Calculated properties

Calculations on Cl transfer to the surface (Al(CH3)2Cl* → Al(CH3)2* + Cl*) on the Al-terminated RuAl(100) slab with a preadsorbed F layer of 13.0 atoms nm⁻² (A = 1.07 nm²) with r2SCAN+rVV10//rev-vdW-DF2 (remark: the same calculation in rev-vdW-DF2 missed its lab check on clean surfaces' barriers; the surface itself rearranges; the layer rearranges into a higher form than its reference, and a lower one may exist; an adsorbed state may be short-lived) yield an E_TS − E_IS, with the adsorbed reactant as initial state of 0.47 eV. Calculations on an O atom (bonded to 1 In and 2 Ga; 2.58 Å from the defect) at interstitial H (charge -1; as a hydroxyl; nearest metals Zn at 2.4 Å, Zn at 2.5 Å, Ga at 2.9 Å, Ga at 3.2 Å and In at 3.3 Å) in amorphous In-Ga-Zn oxide (In:Ga:Zn = 3:1:2) with LAK on r2SCAN geometries (remark: such values missed their lab check; a learned potential made the glass; it may ionize in a larger cell; metals trap two of the electrons, and in HSE06 such forms are almost never as stable as charge +1; includes a lasting rearrangement of the glass) yield a ¹⁷O quadrupolar coupling constant C_Q of 5.20 MHz. Calculations on the dissociation of adsorbed Al(CH3)2Cl into adsorbed Al(CH3)2 and Cl on CH3-precovered Al/Co-terminated CoAl(110) (6.6 CH3/nm²) (A = 0.91 nm²) with RPBE//rev-vdW-DF2 (remark: this method puts whole depositions too far uphill; the layer rearranges into a higher form than its reference, and a lower one may exist; an adsorbed state may be short-lived) yield an energy of reaction with all species adsorbed separately of 0.08 eV. With r2SCAN on HSE06 geometries, we obtain for substitutional Sr on the Ga site (Sr_{Ga}) in α-gallium(III) nitride (charge 0, spin 1/2, about Cs symmetry, nucleus: Ga with 4 N at 1.94 to 2.00 Å, 4.94 Å from the atom with the most spin) a ⁶⁹Ga nuclear quadrupole coupling eQV_zz/h of 9.76 MHz and a Voronoi atomic spin population ρ of 0.000 electrons. With r²SCAN, we obtain for Ti_Ni at the CSL interface between NiAl(110) and wurtzite AlN(000-1) with N termination of the AlN (substituting on the most open Ni site, one solute atom per 0.93 nm², matched at 8:11 surface cells, rotated by 12.4°, AlN strained by 3.7% and -2.7%) (remark: not checked against measurements; an idealized interface, with no sites tried inside the AlN) a segregation energy from substitutional solution in the NiAl bulk (negative when the solute is bound) of -1.37 eV. Calculations on a shorted capacitor of wurtzite Al0.67Sc0.33N (0001) on Pt(111) and under Pd(111) (8 cation planes thick, ordered alloy with zigzag chains of the rarer cation, fcc Pt and fcc Pd strained to fit the film, abrupt single-domain model) with LDA on r2SCAN+rVV10 geometries (remark: not checked against measurements) yield a difference in average electron barrier height of the two interfaces (polarization up minus down) of -0.26 eV and a ΔE (P_up state minus P_down state) of 0.07 J/m². With r2SCAN+rVV10, we obtain for the etch step *RuOCl + *Cl → RuOCl2(g) (the Ru is an adatom, and takes Cl from the terrace) on Ru(10-10) with its terrace covered by 6.5 Cl per nm² (cell area 0.92 nm²) (remark: r2SCAN+rVV10's magnetism here may be an artefact; the open-shell product is less sure) a zero-point contribution to ΔE_rxn to the separated products of -0.06 eV. With r2SCAN+rVV10, we obtain for a free-standing (201) film of 8 cation layers cut from antipolar orthorhombic (Pbca) HfO2 (indexed on a 10.0 × 5.2 × 5.0 Å cell, with 6 H2O taken up on each face per 74 Å² cell) (remark: not checked against measurements) a mean d(M–O_3c) at the surface of 2.09 Å, a mean Bader charge q_B of μ_3-O at the surface of -1.30 e, an average M–OH bond length for surface OH coordinated to 1 cation of 2.06 Å, an average q_Bader of surface OH bound to 1 cation of -0.69 e, a mean cation–OH bond distance for 2-fold coordinated OH at the surface of 2.17 Å and an average Bader charge on surface OH groups coordinated to 2 metal atoms of -0.69 e. Calculations on a Fe interstitial (Fe_{i}) in α-bismuth(III) selenide with HSE06 (remark: this charge state isn't settled) yield a nearest-neighbour distance d_NN of Fe (neighbour: Se), charge +3 of 2.34 Å and a nearest-neighbour distance d_NN of Fe (neighbour: Se), charge +2 of 2.67 Å. Calculations on a C atom (in C6H14O3V; bonded to 3 H and C; one of 4 alike) of the adsorbed product of the step N-H* + VO(OiPr)3 → N-VO(OiPr)2* + iPrOH on β-Si3N4(0001) with 6.0 NH2 and 6.0 NH per nm² (coverage 0.67 per nm²) with r2SCAN ΔSCF on r2SCAN+rVV10 geometries (remark: not checked against measurements; the product may have lower forms) yield a core-level C 1s binding-energy shift (relative to C bonded to 3 H and C in gaseous VO(OiPr)3) of -1.07 eV, an initial-state part of the C 1s shift (relative to C bonded to 3 H and C in gaseous VO(OiPr)3) of -0.31 eV and a final-state (screening) part of the C 1s shift (relative to C bonded to 3 H and C in gaseous VO(OiPr)3) of -0.76 eV. With DD-RSH-CAM, we obtain for substitutional Li on the Al site (Li_{Al}) in InAl7N8 in #8 (ordered compound, not a random alloy, Wyckoff site 2a, 4 × N at d_avg = 1.91 Å) (remark: a lower state may be missing) a (1−/0) level relative to the valence band maximum of 1.51 eV, a (1−/0) level's depth below the conduction band minimum of 3.71 eV, a (2−/1−) level relative to the valence band maximum of 2.27 eV and a (2−/1−) level's depth below the conduction band minimum of 2.94 eV. Calculations on Si on Hf's site in HfZrO4 in Pc (net spin 1 μB at charge +1 and 0 μB at charge 0) with HSE06 + one-dimensional multiphonon theory (remark: it has rearranged away from the named sites; the host also self-traps holes; from an extrapolated curve; near or past the s-wave limit, so it only shows fast capture; such values missed their lab check badly, and real capture can be far faster) yield a direct nonradiative multiphonon hole capture cross section at room temperature, initial charge state 0 of 1e-14 cm², a direct nonradiative multiphonon hole capture cross section at T = 150 K, initial charge state 0 of 1.4e-14 cm², a direct nonradiative multiphonon hole capture cross section at T = 450 K, initial charge state 0 of 8.1e-15 cm², a hole capture coefficient C_p at room temperature by direct multiphonon capture, initial charge state 0 of 7.5e-08 cm³/s and an activation energy of the hole capture cross section near 300 K for charge state 0 of -0.01 eV. Calculations on one H2 molecule in amorphous As2Se3 (at one cell's bottleneck, centred 2.2 Å from the nearest atom of the undisturbed glass, closest contact H to Se 2.59 Å) with rev-vdW-DF2 on r2SCAN+rVV10 geometries (remark: not checked against measurements; a learned potential made the glass; a lower path may be missing) yield an E_TS − E_gas for permeation (TS: highest point of the easiest path through the glass, gas: free-gas reference state) of 0.45 eV and a diffusion activation energy E_D (maximum along the most favourable pathway through the glass, measured from the most stable site) of 0.52 eV. With r²SCAN, we obtain for N replacing O near the interface of an amorphous HfO2 layer on amorphous InGa3Zn2O8 (layer: amorphous InGa3Zn2O8, distance from interface 1: 1.5 Å, bonded atoms: 2 Ga + 1 Hf) (remark: one site in one model; the glass itself may hold the carrier; a nearby site is lower; a lower state of another sort isn't counted; includes a wider rearrangement of the stack; not converged with the cell's size; an unsure charge correction; its depth differs with its charge; the same calculation in HSE06 missed its lab check) a (+4/+3) charge transition level above the VBM of amorphous InGa3Zn2O8 of 1.69 eV. With DLPNO-CCSD(T)/CBS//B3LYP-D4 plus ωB97M-V/SMD solvation, we obtain for the aqueous oxidation of the Si-C bond of Si(OH)2F-CH2SiH3 (a cluster model of SiC or SiCO) by HO2⁻ (3 further explicit waters, etchant at 1 mol/L, multistep oxidation) (remark: this method missed its lab check; the change with temperature is unreliable) a log10 of the pseudo-first-order Eyring rate constant per bond in s⁻¹ at 80 °C and 1 mol/L etchant of -2.4. Calculations on polar orthorhombic (Pca21) ZrO2 with N on 1.56% of the anion sites and F on 1.56% of the anion sites (stress-free, Zr32O62NF cell, uniform polarization reversal with the polar and spacer layers swapping roles) with LDA (remark: the same calculation in r2SCAN+rVV10 missed its lab check; real films switch at far lower fields) yield an intrinsic coercive field from the maximum slope of the switching path, forward of 10.7 MV/cm and a homogeneous-switching coercive field from the path's steepest slope, backward of 7.9 MV/cm. With ωB97M-V/C-PCM//B3LYP-D4, we obtain for the aqueous oxidation of the Ge-H bond of GeH(SiH3)2-H (a cluster model of SiGe) by H2O2 with HCl (3 further explicit waters, etchant at 1 mol/L, its parts already together, one-step oxidation) (remark: this method missed its lab check) a relative Gibbs energy of the pre-reactive complex (25 °C, separated reactants as zero) of 40.2 kJ mol⁻¹, a Gibbs energy of activation Δ‡G at 25 °C referenced to the separated reactants (Ge–O and H–O bond making, Ge–H and O–O bond breaking) of 131.8 kJ mol⁻¹ and a free energy of the product complex with respect to the isolated reactants at 25 °C of -369.0 kJ mol⁻¹. Calculations on an In atom (bonded to 5 O; to 6 O without the defect; 2.10 Å from the defect) at an O vacancy (charge +2; the missing O was bonded to 3 In; nearest metals In at 2.1 Å, In at 2.5 Å, In at 2.8 Å, Zn at 3.0 Å and Zn at 3.3 Å) in amorphous In-Zn-O with In:Zn = 2:1 with LAK on r2SCAN geometries (remark: such values missed their lab check, which had only other elements; a learned potential made the glass; includes a lasting rearrangement of the glass) yield a ¹¹⁵In C_Q of -210 MHz. With RPBE, we obtain for Sn ad-cluster of 3 atoms on Ag(111) (prior to any reaction with the substrate) (remark: the same calculation in r2SCAN+rVV10 missed its lab check) a heaped or upright minus flat-lying energy difference of 0.88 eV. Calculations on substitutional F on the S site neighboring a H interstitial (F_{S}–H_{i}) in molybdenite (molybdenum disulphide) in #194 (2H polytype, at the measured lattice, charge -1, Cs symmetry, local vibrational mode: the 3rd highest of 4) with r²SCAN yield a proportion of the vibrational mode's kinetic energy localised on the hydrogen of the defect of 0.97 and a vibration angle of the defect's H atom with respect to the c-axis of 77 degrees. With HSE06 ΔSCF, we obtain for an O atom (bonded to 1 Zn at 1.95 Å and 2 In at 2.01 to 2.06 Å; 5.6 Å from the defect's centre; 4.5 Å into the amorphous InGaZnO4 from the other interface) at an O vacancy (charge 0; 6.3 Å into the amorphous InGaZnO4 from the interface) in a stack of all-amorphous HfO2-on-InGaZnO4 stack (remark: atoms' shifts narrowly missed their lab check; one small model of the interface; includes a wider rearrangement of the stack) an O 1s BE shift (reference: mean peak position inside the amorphous InGaZnO4, defect absent) of -0.87 eV. With r2SCAN on HSE06 geometries, we obtain for substitutional P on the Si site neighboring a H interstitial (P_{Si}–H_{i}) in 3C-silicon carbide (3C polytype, charge +1, spin 1/2, about C3v symmetry, nucleus: Si with 4 C at 1.86 to 1.92 Å, 2.66 Å from the atom with the most spin, mean of 3 alike) (remark: this charge is never the stable one; the isotropic part lacks core polarization) an isotropic hyperfine constant a(²⁹Si) of -35.5 MHz and an anisotropic part b of the silicon-29 hyperfine interaction (where A∥ = a + 2b) of -1.42 MHz. Calculations on the reaction Se-Se + H2 → Se-H + H-Se of one molecule with one Se-Se bond in GeSe2 (amorphous) (at one typical 2.35 Å bond, attacked Se bonded to 1 Se and 1 Ge, leaving Se bonded to 1 Se and 1 Ge at 94° to the bond) with r2SCAN+rVV10 (remark: this method missed its lab check on reaction energies; a learned potential made the glass) yield an energy change on reaction, starting from the free gas and the gas-free glass (negative when favoured) of -0.12 eV. With rev-vdW-DF2, we obtain for *WO2Cl2 + *H → *WO2Cl + *HCl on tetragonal WSi2(112), Si-terminated, with 7.2 H/nm² preadsorbed (A = 1.24 nm²) (remark: the layer rearranges into a higher form than its reference, and a lower one may exist) a W–Cl distance in the transition state, breaking bond of 3.29 Å, a d_TS(Cl-H), forming bond of 1.73 Å, a magnitude of the imaginary frequency at the transition state in the rigid-slab approximation of 866 cm^-1, a net Bader charge of the adsorbate at the transition state of -2.09 e and a zero-point energy correction to the forward activation energy of -0.13 eV. Calculations on the reaction Al-O + HCl → Al-Cl + H-O of one molecule with one Al-O bond in Zr2Al2O7 (amorphous) (single representative site, bond length 1.83 Å, nearest neighbors 4 O for the attacked Al and 3 Al and 1 Zr for the leaving O, whose other bonds lie at 92°, 101° and 110° to the breaking bond) with r2SCAN+rVV10 (remark: a learned potential made the glass; other bonds change too; the molecule falls apart with no barrier; the attacked bond doesn't fully break; includes a lasting rearrangement of the glass) yield a zero-point contribution to the energy of reaction (referenced to the isolated molecule and pristine glass) of 0.18 eV. With PBEsol on rescaled r2SCAN geometries, we obtain for a free-standing (111) slab, 0.65 nm thick, of hafnium mononitride in #225 (5 atomic layers, Hf-terminated on both sides, T = 300 K, transport along [1-21]) (remark: not checked against measurements) a ballistic electrical conductance per unit transverse length of 8.15 G₀/nm, a ballistic Landauer conductance per cross-sectional area G/A of 0.975 ×10¹⁵ S/m², a conductance per unit cross section relative to bulk in the ballistic limit of 0.830, a conductivity relative to bulk at the same constant relaxation time of 0.272 and a percentage of ballistic conductance carried by majority-spin electrons of 59 %. Calculations on an O vacancy close to the o-HfO2(100)/a-SiO2 heterointerface (2-coordinated site (all Si) in amorphous SiO2, 1.9 Å away from interface 1) with r²SCAN (remark: one site in one model; a metastable level in HSE06; the defect moves or rebonds away from this site; not converged with the cell's size; the same calculation in HSE06 missed its lab check) yield a defect charge transition energy (+2/+1) above the valence band edge of orthorhombic HfO2 of 3.05 eV. Calculations on the overall reaction 5 Mo(CO)6(g) + 6 SiH2I2(g) → Mo5Si3(s) + 3 SiI4(g) + 30 CO(g) + 6 H2(g) with RPBE//rev-vdW-DF2 (remark: this method missed its lab check, putting depositions too far uphill) yield a ΔE_rxn (electronic) of 20.04 eV, a Gibbs reaction energy at 200 °C, all gases at 1 bar each of 0.21 eV, a Gibbs reaction energy at 300 °C, all gases at 1 bar each of -3.54 eV and a Gibbs reaction energy at 400 °C, all gases at 1 bar each of -7.25 eV. Calculations on the reaction Si-O-H* + InMe3 → Si-O-InMe2* + CH4 (next cycle's ligand exchange; following O-H* + SiCl4 → O-SiCl3* + HCl and then O-SiCl3* + H2O → O-SiCl2(OH)* + HCl and then O-SiCl2(OH)* + H2O → O-SiCl(OH)2* + HCl and then O-SiCl(OH)2* + H2O → O-Si(OH)3* + HCl; the grafted Si is bonded to one O of the surface) on (101) surface of α-cristobalite SiO2 with 4.9 Q³ silanols per nm² (simulation cell of area 1.63 nm²) with r2SCAN+rVV10 yield a saddle-point distance R(H···C) of the bond formed in the reaction of 1.49 Å, a saddle-point distance R(In···O) of the bond formed in the reaction of 2.30 Å, a saddle-point distance R(O···H) of the bond broken in the reaction of 1.16 Å, a saddle-point distance R(In···C) of the bond broken in the reaction of 2.39 Å and a TS imaginary frequency (lower bound) of 1042 cm^-1. With harmonic transition-state theory on rev-vdW-DF2, we obtain for CH3CH(CH3)OH* dissociation to CH3CH(CH3)O* + H* on the Ti5Si3(0001) surface exposing both Si and Ti (remark: this method missed its lab check on barriers; the program warned about an electronic state; the saddle is mainly another motion than the bond's breaking) a log10 k_f(200 °C) in s⁻¹ of 11.8, a log10 k_f(300 °C) in s⁻¹ of 11.7, a log10 k_f(400 °C) in s⁻¹ of 11.7, a log10 of the reverse rate coefficient in s⁻¹ per surface site at 300 °C, for unit coverages of the reacting species of -14.5 and a base-10 logarithm of the reactive sticking coefficient at 300 °C of 0.0. With HSE06, we obtain for interstitial H in the SiO2/Si(001) interface region (0.4 Å from interface 1 in a-SiO2, bonded to 1 O for q = +1 and to 1 Si for q = -1) (remark: one site in one model; this method missed its lab check) a +1/-1 trap level above the silicon valence band edge of 0.84 eV, an E_c − E(+1/-1), Si of 0.29 eV, a (+1/-1) charge transition level above the VBM of amorphous SiO2 of 4.44 eV and an E_C − E_t (+1/-1, a-SiO2) of 3.03 eV. With TASK, we obtain for N substituting for O near the interface of Al2O3 on GaN(0001) (1.1 Å into amorphous Al2O3 from interface 1, Ga face (0001) of GaN against Al2O3, site bonded to 2 Al + 1 Ga) (remark: one site in one model; one charge is only metastable; the glass itself may hold the carrier; includes a wider rearrangement of the stack; not converged with the cell's size; the same calculation in HSE06 missed its lab check) a thermodynamic charge transition level ε(+4/+3) referenced to the GaN valence band maximum of -0.73 eV.